G0W0@ωB97X-D3(BJ)//ωB97X-D3(BJ) predicts that gaseous AlCl2(OSiH3) (name: dichloro(siloxo)aluminium) (remark: not checked against measurements) has a binding energy of occupied level 2 counted down from the HOMO, degenerate levels counted once of 12.0 eV, a binding energy of occupied level 3 counted down from the HOMO, degenerate levels counted once of 12.4 eV, a binding energy of occupied level 4 counted down from the HOMO, degenerate levels counted once of 12.8 eV, a binding energy of occupied level 5 counted down from the HOMO, degenerate levels counted once of 12.9 eV, a binding energy of occupied level 6 counted down from the HOMO, degenerate levels counted once of 13.6 eV and a binding energy of occupied level 7 counted down from the HOMO, degenerate levels counted once of 14.4 eV. G0W0@ωB97X-D3(BJ)//ωB97X-D3(BJ) predicts that gaseous Al(SiH3) (name: (silyl)aluminium) (remark: not checked against measurements) has a binding energy of occupied level 2 counted down from the HOMO, degenerate levels counted once of 12.0 eV, a binding energy of occupied level 3 counted down from the HOMO, degenerate levels counted once of 12.1 eV and a binding energy of occupied level 4 counted down from the HOMO, degenerate levels counted once of 17.3 eV. G0W0@ωB97X-D3(BJ)//ωB97X-D3(BJ) predicts that gaseous ZnMeI (name: iodo(methyl)zinc) (remark: not checked against measurements) has a binding energy of occupied level 2 counted down from the HOMO, degenerate levels counted once of 10.4 eV, a binding energy of occupied level 3 counted down from the HOMO, degenerate levels counted once of 12.1 eV, a binding energy of occupied level 4 counted down from the HOMO, degenerate levels counted once of 14.1 eV, a binding energy of occupied level 5 counted down from the HOMO, degenerate levels counted once of 17.5 eV, a binding energy of occupied level 6 counted down from the HOMO, degenerate levels counted once of 17.7 eV and a binding energy of occupied level 7 counted down from the HOMO, degenerate levels counted once of 20.9 eV. G0W0@ωB97X-D3(BJ)//ωB97X-D3(BJ) predicts that gaseous ZnMe(NSi2H6) (name: (disilylamido)(methyl)zinc) (remark: not checked against measurements) has a binding energy of occupied level 2 counted down from the HOMO, degenerate levels counted once of 10.6 eV, a binding energy of occupied level 3 counted down from the HOMO, degenerate levels counted once of 11.5 eV, a binding energy of occupied level 4 counted down from the HOMO, degenerate levels counted once of 12.1 eV, a binding energy of occupied level 5 counted down from the HOMO, degenerate levels counted once of 12.2 eV, a binding energy of occupied level 6 counted down from the HOMO, degenerate levels counted once of 13.1 eV and a binding energy of occupied level 7 counted down from the HOMO, degenerate levels counted once of 13.2 eV. G0W0@ωB97X-D3(BJ)//ωB97X-D3(BJ) gives gaseous GaMeBr2 (name: dibromo(methyl)gallium) (remark: not checked against measurements) a binding energy of occupied level 2 counted down from the HOMO, degenerate levels counted once of 10.6 eV, a binding energy of occupied level 3 counted down from the HOMO, degenerate levels counted once of 10.8 eV, a binding energy of occupied level 4 counted down from the HOMO, degenerate levels counted once of 11.3 eV, a binding energy of occupied level 5 counted down from the HOMO, degenerate levels counted once of 12.0 eV, a binding energy of occupied level 6 counted down from the HOMO, degenerate levels counted once of 14.9 eV and a binding energy of occupied level 7 counted down from the HOMO, degenerate levels counted once of 15.1 eV. G0W0@ωB97X-D3(BJ)//ωB97X-D3(BJ) predicts that gaseous InMe(OH2) (name: aqua(methyl)indium) (remark: not checked against measurements) has a binding energy of occupied level 2 counted down from the HOMO, degenerate levels counted once of 11.1 eV, a binding energy of occupied level 3 counted down from the HOMO, degenerate levels counted once of 13.0 eV, a binding energy of occupied level 4 counted down from the HOMO, degenerate levels counted once of 13.1 eV, a binding energy of occupied level 5 counted down from the HOMO, degenerate levels counted once of 13.5 eV, a binding energy of occupied level 6 counted down from the HOMO, degenerate levels counted once of 15.6 eV and a binding energy of occupied level 7 counted down from the HOMO, degenerate levels counted once of 19.6 eV. G0W0@ωB97X-D3(BJ)//ωB97X-D3(BJ) gives gaseous GaMe2(NH2) (name: amidodimethylgallium) (remark: not checked against measurements) a binding energy of occupied level 2 counted down from the HOMO, degenerate levels counted once of 10.0 eV, a binding energy of occupied level 3 counted down from the HOMO, degenerate levels counted once of 11.3 eV, a binding energy of occupied level 4 counted down from the HOMO, degenerate levels counted once of 13.8 eV, a binding energy of occupied level 5 counted down from the HOMO, degenerate levels counted once of 14.0 eV, a binding energy of occupied level 6 counted down from the HOMO, degenerate levels counted once of 14.9 eV and a binding energy of occupied level 7 counted down from the HOMO, degenerate levels counted once of 16.0 eV. G0W0@ωB97X-D3(BJ)//ωB97X-D3(BJ) predicts that gaseous SnCl(OMe) (name: chloro(methoxo)tin) (remark: not checked against measurements) has a binding energy of occupied level 2 counted down from the HOMO, degenerate levels counted once of 10.6 eV, a binding energy of occupied level 3 counted down from the HOMO, degenerate levels counted once of 11.0 eV, a binding energy of occupied level 4 counted down from the HOMO, degenerate levels counted once of 11.5 eV, a binding energy of occupied level 5 counted down from the HOMO, degenerate levels counted once of 14.0 eV, a binding energy of occupied level 6 counted down from the HOMO, degenerate levels counted once of 15.2 eV and a binding energy of occupied level 7 counted down from the HOMO, degenerate levels counted once of 16.6 eV. G0W0@ωB97X-D3(BJ)//ωB97X-D3(BJ) gives gaseous TeI2 (name: tellurium diiodide) (remark: not checked against measurements) a binding energy of occupied level 2 counted down from the HOMO, degenerate levels counted once of 9.8 eV, a binding energy of occupied level 3 counted down from the HOMO, degenerate levels counted once of 10.1 eV, a binding energy of occupied level 4 counted down from the HOMO, degenerate levels counted once of 11.2 eV, a binding energy of occupied level 5 counted down from the HOMO, degenerate levels counted once of 11.8 eV, a binding energy of occupied level 6 counted down from the HOMO, degenerate levels counted once of 12.4 eV and a binding energy of occupied level 7 counted down from the HOMO, degenerate levels counted once of 18.6 eV. G0W0@ωB97X-D3(BJ)//ωB97X-D3(BJ) gives gaseous TeCl(SMe) (name: chloro(methanethiolato)tellurium) (remark: not checked against measurements) a binding energy of occupied level 2 counted down from the HOMO, degenerate levels counted once of 9.8 eV, a binding energy of occupied level 3 counted down from the HOMO, degenerate levels counted once of 10.8 eV, a binding energy of occupied level 4 counted down from the HOMO, degenerate levels counted once of 11.9 eV, a binding energy of occupied level 5 counted down from the HOMO, degenerate levels counted once of 12.2 eV, a binding energy of occupied level 6 counted down from the HOMO, degenerate levels counted once of 12.8 eV and a binding energy of occupied level 7 counted down from the HOMO, degenerate levels counted once of 13.7 eV. G0W0@ωB97X-D3(BJ)//ωB97X-D3(BJ) gives gaseous SnBr4 (name: tin tetrabromide) (remark: not checked against measurements) a binding energy of occupied level 2 counted down from the HOMO, degenerate levels counted once of 11.4 eV, a binding energy of occupied level 3 counted down from the HOMO, degenerate levels counted once of 11.7 eV, a binding energy of occupied level 4 counted down from the HOMO, degenerate levels counted once of 13.3 eV, a binding energy of occupied level 5 counted down from the HOMO, degenerate levels counted once of 16.9 eV, a binding energy of occupied level 6 counted down from the HOMO, degenerate levels counted once of 24.5 eV and a binding energy of occupied level 7 counted down from the HOMO, degenerate levels counted once of 25.2 eV. G0W0@ωB97X-D3(BJ)//ωB97X-D3(BJ) gives gaseous SnFCl3 (name: trichlorofluorotin) (remark: not checked against measurements) a binding energy of occupied level 2 counted down from the HOMO, degenerate levels counted once of 13.0 eV, a binding energy of occupied level 3 counted down from the HOMO, degenerate levels counted once of 13.2 eV, a binding energy of occupied level 4 counted down from the HOMO, degenerate levels counted once of 14.2 eV, a binding energy of occupied level 5 counted down from the HOMO, degenerate levels counted once of 15.5 eV, a binding energy of occupied level 6 counted down from the HOMO, degenerate levels counted once of 18.2 eV and a binding energy of occupied level 7 counted down from the HOMO, degenerate levels counted once of 25.8 eV. G0W0@ωB97X-D3(BJ)//ωB97X-D3(BJ) gives gaseous In(C5Me5)Me2 (name: dimethyl(pentamethylcyclopentadienyl)indium) (remark: not checked against measurements) a binding energy of occupied level 2 counted down from the HOMO, degenerate levels counted once of 9.3 eV, a binding energy of occupied level 3 counted down from the HOMO, degenerate levels counted once of 10.5 eV, a binding energy of occupied level 4 counted down from the HOMO, degenerate levels counted once of 11.3 eV, a binding energy of occupied level 5 counted down from the HOMO, degenerate levels counted once of 12.0 eV, a binding energy of occupied level 6 counted down from the HOMO, degenerate levels counted once of 12.8 eV and a binding energy of occupied level 7 counted down from the HOMO, degenerate levels counted once of 13.3 eV. G0W0@ωB97X-D3(BJ)//ωB97X-D3(BJ) gives gaseous BiBr3 (name: bismuth tribromide) (remark: not checked against measurements) a binding energy of occupied level 2 counted down from the HOMO, degenerate levels counted once of 10.6 eV, a binding energy of occupied level 3 counted down from the HOMO, degenerate levels counted once of 11.1 eV, a binding energy of occupied level 4 counted down from the HOMO, degenerate levels counted once of 12.1 eV, a binding energy of occupied level 5 counted down from the HOMO, degenerate levels counted once of 12.8 eV, a binding energy of occupied level 6 counted down from the HOMO, degenerate levels counted once of 19.2 eV and a binding energy of occupied level 7 counted down from the HOMO, degenerate levels counted once of 23.9 eV. G0W0@ωB97X-D3(BJ)//ωB97X-D3(BJ) gives gaseous GaF2Cl (name: chlorodifluorogallium) (remark: not checked against measurements) a binding energy of occupied level 2 counted down from the HOMO, degenerate levels counted once of 14.3 eV, a binding energy of occupied level 3 counted down from the HOMO, degenerate levels counted once of 15.0 eV, a binding energy of occupied level 4 counted down from the HOMO, degenerate levels counted once of 15.5 eV, a binding energy of occupied level 5 counted down from the HOMO, degenerate levels counted once of 15.7 eV, a binding energy of occupied level 6 counted down from the HOMO, degenerate levels counted once of 16.0 eV and a binding energy of occupied level 7 counted down from the HOMO, degenerate levels counted once of 17.8 eV. G0W0@ωB97X-D3(BJ)//ωB97X-D3(BJ) gives gaseous Mg(EtCp)(NH2) (name: amido(ethylcyclopentadienyl)magnesium) (remark: not checked against measurements) a binding energy of occupied level 2 counted down from the HOMO, degenerate levels counted once of 8.6 eV, a binding energy of occupied level 3 counted down from the HOMO, degenerate levels counted once of 8.8 eV, a binding energy of occupied level 4 counted down from the HOMO, degenerate levels counted once of 11.8 eV, a binding energy of occupied level 5 counted down from the HOMO, degenerate levels counted once of 12.3 eV, a binding energy of occupied level 6 counted down from the HOMO, degenerate levels counted once of 12.9 eV and a binding energy of occupied level 7 counted down from the HOMO, degenerate levels counted once of 13.2 eV. G0W0@ωB97X-D3(BJ)//ωB97X-D3(BJ) gives gaseous Te(SMe)2 (name: bis(methanethiolato)tellurium) (remark: not checked against measurements) a binding energy of occupied level 2 counted down from the HOMO, degenerate levels counted once of 9.2 eV, a binding energy of occupied level 3 counted down from the HOMO, degenerate levels counted once of 11.0 eV, a binding energy of occupied level 4 counted down from the HOMO, degenerate levels counted once of 11.2 eV, a binding energy of occupied level 5 counted down from the HOMO, degenerate levels counted once of 12.5 eV, a binding energy of occupied level 6 counted down from the HOMO, degenerate levels counted once of 13.3 eV and a binding energy of occupied level 7 counted down from the HOMO, degenerate levels counted once of 15.0 eV. G0W0@ωB97X-D3(BJ)//ωB97X-D3(BJ) gives gaseous ZnMe2(NMe3) (name: dimethyl(trimethylamine)zinc) (remark: not checked against measurements) a binding energy of occupied level 2 counted down from the HOMO, degenerate levels counted once of 9.1 eV, a binding energy of occupied level 3 counted down from the HOMO, degenerate levels counted once of 11.2 eV, a binding energy of occupied level 4 counted down from the HOMO, degenerate levels counted once of 12.5 eV, a binding energy of occupied level 5 counted down from the HOMO, degenerate levels counted once of 12.6 eV, a binding energy of occupied level 6 counted down from the HOMO, degenerate levels counted once of 12.8 eV and a binding energy of occupied level 7 counted down from the HOMO, degenerate levels counted once of 12.9 eV. G0W0@ωB97X-D3(BJ)//ωB97X-D3(BJ) gives gaseous SbO2Br (name: bromodioxoantimony) (remark: not checked against measurements) a binding energy of occupied level 2 counted down from the HOMO, degenerate levels counted once of 11.6 eV, a binding energy of occupied level 3 counted down from the HOMO, degenerate levels counted once of 12.1 eV, a binding energy of occupied level 4 counted down from the HOMO, degenerate levels counted once of 13.4 eV, a binding energy of occupied level 5 counted down from the HOMO, degenerate levels counted once of 13.5 eV, a binding energy of occupied level 6 counted down from the HOMO, degenerate levels counted once of 14.2 eV and a binding energy of occupied level 7 counted down from the HOMO, degenerate levels counted once of 17.8 eV. G0W0@ωB97X-D3(BJ)//ωB97X-D3(BJ) predicts that gaseous ZnMe(NHMe) (name: methyl(methylamido)zinc) (remark: not checked against measurements) has a binding energy of occupied level 2 counted down from the HOMO, degenerate levels counted once of 10.4 eV, a binding energy of occupied level 3 counted down from the HOMO, degenerate levels counted once of 11.9 eV, a binding energy of occupied level 4 counted down from the HOMO, degenerate levels counted once of 13.7 eV, a binding energy of occupied level 5 counted down from the HOMO, degenerate levels counted once of 13.7 eV, a binding energy of occupied level 6 counted down from the HOMO, degenerate levels counted once of 14.4 eV and a binding energy of occupied level 7 counted down from the HOMO, degenerate levels counted once of 15.2 eV. G0W0@ωB97X-D3(BJ)//ωB97X-D3(BJ) predicts that gaseous AlEt2Cl (name: chlorodiethylaluminium) (remark: not checked against measurements) has a binding energy of occupied level 2 counted down from the HOMO, degenerate levels counted once of 11.1 eV, a binding energy of occupied level 3 counted down from the HOMO, degenerate levels counted once of 11.8 eV, a binding energy of occupied level 4 counted down from the HOMO, degenerate levels counted once of 12.6 eV, a binding energy of occupied level 5 counted down from the HOMO, degenerate levels counted once of 12.9 eV, a binding energy of occupied level 6 counted down from the HOMO, degenerate levels counted once of 13.3 eV and a binding energy of occupied level 7 counted down from the HOMO, degenerate levels counted once of 13.5 eV. G0W0@ωB97X-D3(BJ)//ωB97X-D3(BJ) gives gaseous ZnMe(CH2SiMe3) (name: methyl(trimethylsilylmethyl)zinc) (remark: not checked against measurements) a binding energy of occupied level 2 counted down from the HOMO, degenerate levels counted once of 10.7 eV, a binding energy of occupied level 3 counted down from the HOMO, degenerate levels counted once of 11.6 eV, a binding energy of occupied level 4 counted down from the HOMO, degenerate levels counted once of 13.2 eV, a binding energy of occupied level 5 counted down from the HOMO, degenerate levels counted once of 13.4 eV, a binding energy of occupied level 6 counted down from the HOMO, degenerate levels counted once of 13.5 eV and a binding energy of occupied level 7 counted down from the HOMO, degenerate levels counted once of 13.8 eV. G0W0@ωB97X-D3(BJ)//ωB97X-D3(BJ) predicts that gaseous In(SH)3 (name: tris(sulfanyl)indium) (remark: not checked against measurements) has a binding energy of occupied level 2 counted down from the HOMO, degenerate levels counted once of 10.6 eV, a binding energy of occupied level 3 counted down from the HOMO, degenerate levels counted once of 10.8 eV, a binding energy of occupied level 4 counted down from the HOMO, degenerate levels counted once of 12.9 eV, a binding energy of occupied level 5 counted down from the HOMO, degenerate levels counted once of 14.2 eV, a binding energy of occupied level 6 counted down from the HOMO, degenerate levels counted once of 14.8 eV and a binding energy of occupied level 7 counted down from the HOMO, degenerate levels counted once of 22.0 eV. G0W0@ωB97X-D3(BJ)//ωB97X-D3(BJ) gives gaseous SnCl3(OPh) (name: trichloro(phenoxo)tin) (remark: not checked against measurements) a binding energy of occupied level 2 counted down from the HOMO, degenerate levels counted once of 9.5 eV, a binding energy of occupied level 3 counted down from the HOMO, degenerate levels counted once of 11.4 eV, a binding energy of occupied level 4 counted down from the HOMO, degenerate levels counted once of 12.3 eV, a binding energy of occupied level 5 counted down from the HOMO, degenerate levels counted once of 12.4 eV, a binding energy of occupied level 6 counted down from the HOMO, degenerate levels counted once of 12.6 eV and a binding energy of occupied level 7 counted down from the HOMO, degenerate levels counted once of 12.7 eV.